Crystal	Space group	System	Method	Remark	r2SCAN potential of zero charge E_pzc [V]	Double-layer capacitance (r2SCAN) [μF/cm²]
Ni4O3	P2/m	face: (1 1 0)	DFT-r2SCAN	on (110)	-1.21	12.4